First-principles data

Compound  Space group  Theory  Remark  Static ε_r
BeZnSnSiAs4  I-4, tetragonal  GGA-PBEsol  doubtful  15.1